Within hybrid DFT (HSE06), the (11-20) surface plane of rhombohedral Mg2LaZn2Sn2 (space group #166) (4.7 Å thick) is found to have a theoretical band gap E_g of 0.0 eV.